Computed values

formula & symmetry & case & method & remark & result \\
\hline
single interstitial Be atom in a-Ru$_{37}$Ta$_{37}$N$_{26}$ & - & atom relaxed after insertion at the largest voids, unweighted mean over sites & r²SCAN & this method missed its lab check; a learned potential made the glass; single hops understate the barrier to diffusion & migration barrier of the lowest-energy single hop, relative to its starting site 1.17 eV; solution energy at the saddle point of the lowest-barrier hop, relative to bulk Be 0.91 eV \\
gas-phase ion-pair formation e⁻ + ZrCl3(dmae) → ZrCl2(dmae)⁺ + Cl⁻ + e⁻ & - & dmae: 2-dimethylaminoethoxo & B2GP-PLYP-D3(BJ)//ωB97X-D3(BJ) & not checked against measurements & thermodynamic threshold energy at 0 K 7.09 eV \\
bare Re(0001) & - & ordered monolayer of the carboxylic acid C7H6O2 (R-COOH → RCOO* + ½ H2, R = phenyl) & r²SCAN+rVV10 on rev-vdW-DF2 geometries & this kind of calculation missed its lab check; at one density or more, a ring has leant over, and binds through its carbons & most stable coverage by energy per molecule (among 3.81, 4.36 and 5.08) 3.81 molecules/nm² \\
the gas-phase ligand exchange Al(CH3)2Cl + Si(CH3)3(N(CH3)2) → Al(N(CH3)2)(CH3)Cl + Si(CH3)4 & - & - & r²SCAN-D4//ωB97X-D3(BJ) & not checked against measurements & 298 K activation enthalpy for the singlet channel measured from the separated-reactant asymptote 48.8 kJ/mol \\
hafnon (hafnium(IV) silicate) & - & antimony-on-hafnium substitution (SbHf), charge 0, spin 1/2, about D2d symmetry, nucleus: Sb with 8 O at 2.15 to 2.32 Å, part of the defect and with the most spin & r²SCAN on HSE06 geometries & this charge is never the stable one; the isotropic part lacks core polarization; in a test radical the isotropic part was over 25% off the all-electron value & isotropic part of the ¹²¹Sb hyperfine tensor 21682 MHz; ¹²¹Sb dipolar hyperfine coupling T (A∥ = a$_{iso}$ + 2T) 6.23 MHz \\
hydroxylated monoclinic HfO$_{2}$(-111) with terminal and bridging OH densities of 2.3 and 2.3 nm⁻² respectively & - & band of the bend of OH bonded to two Hf (the lower in wavenumber of 2 such; 3 modes per cell) at the reacting site before the step O-H* + TaCl5 → O-TaCl4* + HCl, in-plane cell area of 1.3 nm² & r²SCAN+rVV10 & such values missed their lab check in r2SCAN+rVV10 & intensity-weighted mean harmonic frequency 933 1/cm; harmonic frequency of the deuterated isotopologue (D replacing H) 677 1/cm \\
elemental silicon & Fd-3m, no. 227 & (100) cleavage through a layer of substitutional Sb on Si sites, 1.69 Sb atoms/nm² (1 per 4 primitive surface cells), charge-neutral supercell, cleaved between atomic layers 1.36 Å apart & PBEsol on rescaled r²SCAN geometries & not checked against measurements; may be of another magnetic state & change in relaxed work of separation per Sb atom (bulk-to-surface segregation energy, negative if embrittling) -1.56 eV; relative change in relaxed cleavage energy compared with the pristine crystal -15.8 %; ideal work of separation to form two relaxed surfaces 2.25 J/m² \\
bare Pt(111) & - & surface Pt atom (bonded to 9 Pt, and to O of the adsorbate; level with the adsorbate-free surface's top heavy atom; one of 2 alike) beside the adsorbed product of the step H2O → OH* + H* (H2O dissociates at a bond to H), coverage 0.94 per nm² & r²SCAN ΔSCF on r²SCAN+rVV10 geometries & the program warned about the relaxation's electronic state; the product may have lower forms & binding energy of the Pt 4f7/2 photoemission line (zero at the Fermi level, calibrated using one measured line) 71.12 eV; ΔBE(Pt 4f7/2) vs. the substrate peak 0.06 eV; Pt 4f7/2 BE shift from the substrate line (initial-state part only) -0.03 eV; relaxation contribution to the Pt 4f7/2 chemical shift with respect to the substrate peak 0.09 eV \\
a-InGaZnO (In:Ga:Zn = 1:4:1) & - & O atom (bonded to 2 Ga and 1 Zn; to 1 In, 1 Ga and 2 Zn without the defect; 3.12 Å from the defect) at an O vacancy (charge +2; the missing O was bonded to 3 Ga; nearest metals Ga at 2.3 Å, Ga at 2.3 Å, Ga at 2.9 Å, Zn at 3.0 Å and Ga at 3.0 Å) & r²SCAN & such values missed their lab check; a learned potential made the glass; includes a lasting rearrangement of the glass & C_Q(¹⁷O) 5.94 MHz; electric field gradient asymmetry parameter 0.46 \\
amorphous In-Ga-Zn oxide (In:Ga:Zn = 2:3:1) & - & O vacancy holding one H (charge 0; as H on metal; the missing O was bonded to 2 In, 1 Ga and 1 Zn; nearest metals In at 2.0 Å, Zn at 2.2 Å, Ga at 2.4 Å, In at 2.9 Å and Ga at 3.5 Å) & HSE06 & not checked against measurements; a learned potential made the glass; it may ionize in a larger cell & energy with respect to the mean of the two adjacent charge states (positive means this state is never stable) 0.98 eV \\
clean Ge(100)-p(2×2) with buckled dimers & - & Ti atom (bonded to 4 N, and to Ge of the surface) of intact adsorbed Ti(NMe2)4, 0.78 nm⁻² coverage & r²SCAN ΔSCF on r²SCAN+rVV10 geometries & not checked against measurements; less sure, as electrons probably drifted into a level that the hole pulls down; less sure for a transition metal in a compound & core-level Ti 2p3/2 binding-energy shift (relative to Ti bonded to 4 N in gaseous Ti(NMe2)4) -0.03 eV; final-state (screening) part of the Ti 2p3/2 shift (relative to Ti bonded to 4 N in gaseous Ti(NMe2)4) -2.75 eV \\
an extra Fe atom in fluorosilicate glass (SiOF) with 7% F & - & charge +1, mean over cells & r²SCAN & the glass is a bond-switching model & Bader charge of iron (Fe) at the beginning of the diffusion hop 0.84 e; total magnetic moment in the initial state of migration 3 μ_B; first-neighbor distance of Fe at the starting point of the migration path 1.99 Å; host strain energy at the start of the migration path 0.59 eV \\
wurtzite ZnO & P63mc & Pt on Zn's site, neutral, 2 unpaired electrons, Pt relaxed off the site, 1e20 defects/cm³ & r²SCAN + T-matrix and Boltzmann transport & this method missed its lab check; leaves out scattering by the defect's spin or reorientation; the longest shear waves are probably too slow; rough, as an atom is too loosely held to be harmonic & average phonon-defect relaxation rate 1/τ at 0.5 THz, mass mismatch only 0.053 ns⁻¹; average phonon-defect relaxation rate 1/τ at 1 THz, mass mismatch only 1.0 ns⁻¹ \\
homogeneous gas reaction in which TaH$_{2}$F$_{3}$ and AlH$_{3}$ swap ligands to yield TaH$_{3}$F$_{2}$ and AlH$_{2}$F & - & - & collision-limit rate theory on CCSD(T)//ωB97X-D3(BJ) & not checked against measurements; no saddle was found, and the real rate may be far lower; the pair may be trapped as a complex & log10 k$_{∞}$ at 100 °C (upper limit, k$_{∞}$ in cm³ molecule⁻¹ s⁻¹) -9.4; log10 k$_{∞}$ at 200 °C (upper limit, k$_{∞}$ in cm³ molecule⁻¹ s⁻¹) -9.3; log10 k$_{∞}$ at 300 °C (upper limit, k$_{∞}$ in cm³ molecule⁻¹ s⁻¹) -9.3; log10 k$_{∞}$ at 400 °C (upper limit, k$_{∞}$ in cm³ molecule⁻¹ s⁻¹) -9.2 \\
gaseous SeCl(NHtBu)⁺ & - & doublet, cation of: (tert-butylamido)chloroselenium & ωB97X-D3(BJ) & the ion is at best metastable & Se–Cl separation 2.097 Å; Se–N separation 1.756 Å; angle between the Se–Cl and Se–N bonds 98 ° \\
amorphous SiO$_{2}$ with a free OH coverage of 1.4 per nm² & - & ligand transfer O* + POCl3 → O-POCl2* + Cl*, which hands Cl to a top Si atom (originally bonded to 4 O), surface area of 1.45 nm² per cell & RPBE//r²SCAN+rVV10 & not checked against measurements; one patch of a glass that a learned potential made; the site is in a strained three-membered ring; the surface is metastable, as it has a lower form & E$_{ads}$ before reaction (negative = bound) 0.28 eV; reaction energy referenced to the separated reactants -0.73 eV \\
amorphous In-Ga oxide (In:Ga = 2:1) & - & O atom (bonded to 2 In and 1 Ga; 2.55 Å from the defect) at an O vacancy (charge 0; the missing O was bonded to 2 In and 2 Ga; nearest metals In at 1.7 Å, Ga at 1.7 Å, In at 2.1 Å, Ga at 2.9 Å and Ga at 3.6 Å) & LAK on r²SCAN geometries & such values missed their lab check; a learned potential made the glass; includes a lasting rearrangement of the glass & C_Q(¹⁷O) 5.03 MHz \\
amorphous Si3N4 with 4.3 NH2 and 4.3 NH per nm² & - & etch step (*N)3SiF + HF(g) → (*N)2SiF2 + *NH (HF breaking the Si-N back bond, with a neighbouring group of the surface as the proton's relay), at the Si that starts bonded to F at 1.60, N at 1.73, N at 1.76 and N at 1.78 Å, whose 1.78 Å bond breaks, 1.16 nm² cell & r²SCAN+rVV10 & not checked against measurements; its edge-sharing tetrahedra may be unusually reactive; one patch of a glass that a learned potential made; one site of one small amorphous model; the surface is metastable, as it has a lower form & ΔE$_{rxn}$ from isolated reactants to product -2.08 eV \\
interstitial O near the interface of amorphous Al2O3 on amorphous SiO2 & - & 0.1 Å into the amorphous SiO2 from interface 2, bonded to 1 Al + 1 O at charge +1, bonded to 3 Al at charge -2 & HSE06 & one site in one model; shallow levels aren't counted & stable charge state at the a-Al$_{2}$O$_{3}$ VBM 1 e; equilibrium defect charge in the n-type limit, E$_{F}$ = E$_{C}$ of amorphous Al$_{2}$O$_{3}$ -2 e \\
MgSiO$_{3}$ (amorphous) & - & one Kr atom, site of lowest insertion energy in one supercell, nearest atom of the unperturbed glass 2.23 Å from its center, tightest contact Kr–O 2.92 Å, thermal motion neglected & r²SCAN+rVV10 & a learned potential made the glass; bonds of the glass change & q$_{Bader}$(Kr) -0.02 e; maximum atomic displacement of the glass 0.69 Å; glass strain energy 0.31 eV \\
amorphous oxide of Ga and Zn in the atomic ratio 1:5 & - & O atom (neighbours Zn at 1.78 Å (which has 3 O), Zn at 1.91 Å (4 O), Zn at 1.91 Å (4 O); 3.05 Å from the defect) at an O vacancy holding one H (charge +1; as H on metal; the missing O was bonded to 1 Ga and 2 Zn; nearest metals Ga at 1.8 Å, Zn at 1.9 Å, Zn at 2.4 Å, Zn at 3.3 Å and Zn at 3.6 Å) & r²SCAN & such values missed their lab check; a learned potential made the glass & C_Q(¹⁷O) 3.88 MHz; electric field gradient asymmetry parameter 0.82 \\
reactant complex (RC) of the oxidative addition Pt(CH$_{3}$)$_{2}$(CO)(g) + CH$_{3}$OH(g) → PtH(CH$_{3}$O)(CH$_{3}$)$_{2}$(CO)(g) & - & spin singlet & PW6B95-D3(BJ)//ωB97X-D3(BJ) & not checked against measurements & ΔH(298 K) relative to separated reactants -63.1 kJ/mol \\
the aqueous cleavage of the Si-O bond of SiF3-OGa(OH)2(H2O) (a cluster model of a silicate of Ga) by HF with H3O⁺ & - & 3 further explicit waters, etchant at 1 mol/L, its parts already together, associative path & ωB97M-V/SMD//B3LYP-D4 & this method missed its lab check; the metal has fewer neighbors than in many solids, so may react far more easily than its film; the metal may hold too few waters; forms with a further bridge, which can be much lower, were left out & gas-phase electronic contribution to the activation free energy at 25 °C -6.7 kJ/mol; implicit-solvent correction to the activation free energy at 25 °C 45.7 kJ/mol; zero-point component ΔE$_{ZPE}$ of the Gibbs activation energy at 25 °C 1.3 kJ/mol; ΔH‡_thermal (25 °C, excl. ZPE) 0.4 kJ/mol; −TΔ‡S (25 °C) -1.2 kJ/mol \\
amorphous In-Ga oxide (In:Ga = 1:1) & - & Ga atom (bonded to 4 O at 1.83 to 1.88 Å) (the 2nd highest in coupling of 3 such), defect-free, quenched sample 8 & LAK on r²SCAN geometries & such values missed their lab check; a learned potential made the glass & ⁷¹Ga quadrupolar coupling constant C_Q 17.1 MHz \\